First-principles data

A (001) thin film of SrCa$_{4}$Au$_{2}$ (thickness t ≈ 8 Å (ordered-cell indices), Ba substitution at the outermost Ca sites) was studied in MS-PBEl, where its computed E$_{gap}$ equals 0.00 eV.